Computed values

Q: What does r²SCAN-D4/SMD//B3LYP-D4 give for the aqueous reaction H2O + [SiF3(OAl(OH)3)]⁻ → SiF3(OH) + [Al(OH)4]⁻ (1 M in pure H2O, no dissociation, no explicit solvent waters) (remark: checked against only a few measurements)?
A: The ΔrG(25 °C) is 41.4 kJ/mol.

Q: What does PBE0-D3(BJ)/SMD//B3LYP-D4 give for the aqueous-phase reaction of Sc(OH)2(OScCl2(H2O))(H2O) with HCl to give ScCl3(H2O) and Sc(OH)3(H2O) (1 M in pure H2O, no dissociation, no explicit solvent waters) (remark: checked against only a few measurements)?
A: The ΔrG(25 °C) is -4.1 kJ/mol.

Task: estimate the r²SCAN-D4/SMD//B3LYP-D4 result for the aqueous-phase reaction of In(OH)2(OInCl2(H2O))(H2O) with H2O to give InCl2(OH)(H2O) and In(OH)3(H2O) (1 M in pure H2O, no dissociation, no explicit solvent waters) (remark: checked against only a few measurements).
Answer: ΔrG(25 °C) 44.8 kJ/mol

Task: estimate the DLPNO-CCSD(T)/CBS//B3LYP-D4 plus ωB97M-V/SMD solvation result for the reaction of Si(NH2)3(NHSiF3) with H2O in water to give Si(NH2)4 and SiF3(OH) (1 M in pure H2O, no dissociation, no explicit solvent waters) (remark: checked against only a few measurements).
Answer: ΔrG(25 °C) -21.5 kJ/mol

Task: estimate the ωB97M-V/C-PCM//B3LYP-D4 result for the aqueous reaction Si(OH)3(N(CH3)(SiH3)) + H3PO4 → SiH3(NHCH3) + Si(OH)3(OP(O)(OH)2) (1 M in pure H2O, no dissociation, no explicit solvent waters) (remark: checked against only a few measurements).
Answer: ΔrG(25 °C) -41.7 kJ/mol

Q: What does ωB97M-V/SMD//B3LYP-D4 give for the reaction of SiH2(CH3)2 with H2O2 in water to give SiH(OH)(CH3)2 and H2O (1 M in pure H2O, no dissociation, no explicit solvent waters) (remark: checked against only a few measurements)?
A: The ΔrG(25 °C) is -430.9 kJ/mol and the ΔE_rxn (electronic) is -447.2 kJ/mol.

Task: estimate the ωB97M-V/SMD//B3LYP-D4 result for the reaction of HF with Ge(GeH3)(OGeH3)3 in water to give GeF(OGeH3)3 and GeH4 (1 M in pure H2O, no dissociation, no explicit solvent waters) (remark: checked against only a few measurements; the continuum hydrates HF too weakly).
Answer: ΔrG(25 °C) -38.7 kJ/mol and ΔE_rxn (electronic) -24.6 kJ/mol

Q: What does PBE0-D3(BJ)/SMD//B3LYP-D4 give for the conversion of H2O2 + Hf(OH)3(NHHf(OH)3) to Hf(OH)3(OOH) + Hf(OH)3(NH2) in water (1 M in pure H2O, no dissociation, no explicit solvent waters) (remark: checked against only a few measurements)?
A: The ΔrG(25 °C) is -58.6 kJ/mol.

Q: What does DLPNO-CCSD(T)/CBS//B3LYP-D4 plus ωB97M-V/SMD solvation give for the reaction of Si(NH2)(OSiH3)2(NHSiH3) with H2O2 in water to give SiH3(NH2) and Si(NH2)(OOH)(OSiH3)2 (1 M in pure H2O, no dissociation, no explicit solvent waters) (remark: checked against only a few measurements)?
A: The ΔrG(25 °C) is -15.1 kJ/mol.

Task: estimate the ωB97M-V/SMD//B3LYP-D4 result for the aqueous reaction CH3C(O)OOH + H12Si6 (SMILES [SiH2]1[SiH2][SiH2][SiH2][SiH2][SiH2]1) → CH3COOH + H12OSi6 (SMILES O1[SiH2][SiH2][SiH2][SiH2][SiH2][SiH2]1) (1 M in pure H2O, no dissociation, no explicit solvent waters) (remark: checked against only a few measurements).
Answer: ΔrG(25 °C) -480.3 kJ/mol and ΔE_rxn (electronic) -486.7 kJ/mol

Q: What does PBE0-D3(BJ)/SMD//B3LYP-D4 give for the aqueous reaction HF + Si(OH)3(CH2SiF3) → Si(OH)3(CH3) + SiF4 (undissociated molecules at 1 mol/L in pure water, no explicit solvent) (remark: checked against only a few measurements; the continuum hydrates HF too weakly)?
A: The ΔrG(25 °C) is -89.4 kJ/mol.

Q: What does LC-ωPBE-D3(BJ)/SMD//B3LYP-D4 give for the reaction of NH2OH with SiH3(GeH3) in water to give GeH3(ONH2) and SiH4 (1 M in pure H2O, no dissociation, no explicit solvent waters) (remark: checked against only a few measurements)?
A: The ΔrG(25 °C) is 5.7 kJ/mol.

Task: estimate the ωB97M-V/C-PCM//B3LYP-D4 result for the aqueous reaction SiF3(N(CH3)2) + H3PO4 → CH3(NHCH3) + SiF3(OP(O)(OH)2) (1 M in pure H2O, no dissociation, no explicit solvent waters) (remark: checked against only a few measurements).
Answer: ΔrG(25 °C) -17.9 kJ/mol

Task: estimate the DLPNO-CCSD(T)/CBS//B3LYP-D4 plus ωB97M-V/SMD solvation result for the conversion of HF + Mo(O)2(OH)(NHMo(O)2(OH)) to Mo(O)2(OH)(NH2) + Mo(O)2F(OH) in water (1 M in pure H2O, no dissociation, no explicit solvent waters) (remark: checked against only a few measurements; the continuum hydrates HF too weakly).
Answer: ΔrG(25 °C) -83.5 kJ/mol

Task: estimate the DLPNO-CCSD(T)/CBS//B3LYP-D4 plus ωB97M-V/SMD solvation result for the reaction CH3C(O)OOH + [SiF3(SiH2BH3)]⁻ → CH3COOH + [SiF3(OSiH2BH3)]⁻ in aqueous solution (1 M in pure H2O, no dissociation, no explicit solvent waters) (remark: checked against only a few measurements).
Answer: ΔrG(25 °C) -539.4 kJ/mol

Task: estimate the ωB97M-V/SMD//B3LYP-D4 result for the reaction HF + [Si(O)(OSiH3)3]⁻ → SiH3(OH) + [Si(O)F(OSiH3)2]⁻ in aqueous solution (1 M in pure H2O, no dissociation, no explicit solvent waters) (remark: checked against only a few measurements; the continuum hydrates HF too weakly; continuum solvation is poor at so high a charge).
Answer: ΔrG(25 °C) -36.9 kJ/mol and ΔE_rxn (electronic) -31.2 kJ/mol

Q: What does DLPNO-CCSD(T)/CBS//B3LYP-D4 plus ωB97M-V/SMD solvation give for the reaction of HF with Si(NH2)(SiH3)2(NHSiH3) in water to give SiH3(NH2) and SiF(NH2)(SiH3)2 (1 M in pure H2O, no dissociation, no explicit solvent waters) (remark: checked against only a few measurements; the continuum hydrates HF too weakly)?
A: The ΔrG(25 °C) is -71.4 kJ/mol.

Task: estimate the LC-ωPBE-D3(BJ)/SMD//B3LYP-D4 result for the reaction of Si(NH2)2(NHSiH3)2 with H2O2 in water to give NH3 and Si(NH2)(OOH)(NHSiH3)2 (1 M in pure H2O, no dissociation, no explicit solvent waters) (remark: checked against only a few measurements).
Answer: ΔrG(25 °C) -30.2 kJ/mol

Q: What does ωB97M-V/C-PCM//B3LYP-D4 give for the aqueous reaction H2O2 + GeF(OH)(SiH3)2 → H2O + GeF(OH)(SiH3)(OSiH3) (undissociated molecules at 1 mol/L in pure water, no explicit solvent) (remark: checked against only a few measurements)?
A: The ΔrG(25 °C) is -456.1 kJ/mol.

Task: estimate the LC-ωPBE-D3(BJ)/SMD//B3LYP-D4 result for the aqueous reaction H2O2 + Ga(OH)2(OGaCl2(H2O))(H2O) → GaCl2(OOH)(H2O) + Ga(OH)3(H2O) (undissociated molecules at 1 mol/L in pure water, no explicit solvent) (remark: checked against only a few measurements).
Answer: ΔrG(25 °C) 58.4 kJ/mol

Task: estimate the LC-ωPBE-D3(BJ)/SMD//B3LYP-D4 result for the reaction of H2O2 with Al(OH)2(PH2)(H2O) in water to give H2O and Al(OH)2(OPH2)(H2O) (1 M in pure H2O, no dissociation, no explicit solvent waters) (remark: checked against only a few measurements).
Answer: ΔrG(25 °C) -405.0 kJ/mol

Task: estimate the LC-ωPBE-D3(BJ)/SMD//B3LYP-D4 result for the reaction of CH3C(O)OOH with SiF3(SbH2) in water to give CH3COOH and SiF3(OSbH2) (1 M in pure H2O, no dissociation, no explicit solvent waters) (remark: checked against only a few measurements).
Answer: ΔrG(25 °C) -432.4 kJ/mol

Task: estimate the LC-ωPBE-D3(BJ)/SMD//B3LYP-D4 result for the aqueous-phase reaction of In(OH)2(OInCl2(H2O))(H2O) with HF to give InFCl2(H2O) and In(OH)3(H2O) (1 M in pure H2O, no dissociation, no explicit solvent waters) (remark: checked against only a few measurements; the continuum hydrates HF too weakly).
Answer: ΔrG(25 °C) 8.1 kJ/mol

Task: estimate the DLPNO-CCSD(T)/CBS//B3LYP-D4 plus ωB97M-V/SMD solvation result for the reaction of SiH2F(SiH3) with H2O2 in water to give H2O and SiHF(OH)(SiH3) (1 M in pure H2O, no dissociation, no explicit solvent waters) (remark: checked against only a few measurements).
Answer: ΔrG(25 °C) -449.8 kJ/mol

Q: What does r²SCAN-D4/SMD//B3LYP-D4 give for the aqueous-phase reaction of Ga(OH)2(NHGaF2(H2O))(H2O) with HCl to give Ga(OH)2(NH2)(H2O) and GaF2Cl(H2O) (1 M in pure H2O, no dissociation, no explicit solvent waters) (remark: checked against only a few measurements)?
A: The ΔrG(25 °C) is -59.3 kJ/mol.

Q: What does r²SCAN-D4/SMD//B3LYP-D4 give for the reaction of S(O)2(OH)(OOH) with GeH2(OH)(SiH3) in water to give H2SO4 and GeH2(OH)(OSiH3) (1 M in pure H2O, no dissociation, no explicit solvent waters) (remark: checked against only a few measurements)?
A: The ΔrG(25 °C) is -456.9 kJ/mol.

Task: estimate the PBE0-D3(BJ)/SMD//B3LYP-D4 result for the conversion of H2O2 + W(O)2(OH)(NHW(O)2(OH)) to W(O)2(OH)(NH2) + W(O)2(OH)(OOH) in water (1 M in pure H2O, no dissociation, no explicit solvent waters) (remark: checked against only a few measurements).
Answer: ΔrG(25 °C) -30.6 kJ/mol

Q: What does PBE0-D3(BJ)/SMD//B3LYP-D4 give for the aqueous reaction H2O2 + Si(OH)3(Si(OH)3) → H2O + Si(OH)3(OSi(OH)3) (1 M in pure H2O, no dissociation, no explicit solvent waters) (remark: checked against only a few measurements)?
A: The ΔrG(25 °C) is -564.5 kJ/mol.

Task: estimate the ωB97M-V/SMD//B3LYP-D4 result for the reaction of H2O2 with SiCl(OH)2(NHSiH3) in water to give SiH3(NH2) and SiCl(OH)2(OOH) (1 M in pure H2O, no dissociation, no explicit solvent waters) (remark: checked against only a few measurements).
Answer: ΔrG(25 °C) -5.3 kJ/mol and ΔE_rxn (electronic) -1.3 kJ/mol

Task: estimate the LC-ωPBE-D3(BJ)/SMD//B3LYP-D4 result for the aqueous reaction S(O)2(OH)(OOH) + H16O2Si10 (SMILES O[Si]1(O)[SiH]2[SiH2][SiH]3[SiH2][SiH]([SiH2]2)[SiH2][SiH]1[SiH2]3) → H2SO4 + H16O3Si10 (SMILES O[Si]1(O)O[SiH]2[SiH2][SiH]3[SiH2][SiH]([SiH2]2)[SiH2][SiH]1[SiH2]3) (1 M in pure H2O, no dissociation, no explicit solvent waters) (remark: checked against only a few measurements).
Answer: ΔrG(25 °C) -530.0 kJ/mol

Q: What does ωB97M-V/C-PCM//B3LYP-D4 give for the reaction of HF with Zr(OH)(OSiH3)3 in water to give SiH3(OH) and ZrF(OH)(OSiH3)2 (1 M in pure H2O, no dissociation, no explicit solvent waters) (remark: checked against only a few measurements)?
A: The ΔrG(25 °C) is -28.8 kJ/mol.

Task: estimate the PBE0-D3(BJ)/SMD//B3LYP-D4 result for the reaction of HF with SiF3(SiH2F) in water to give SiH3F and SiF4 (1 M in pure H2O, no dissociation, no explicit solvent waters) (remark: checked against only a few measurements; the continuum hydrates HF too weakly).
Answer: ΔrG(25 °C) -129.9 kJ/mol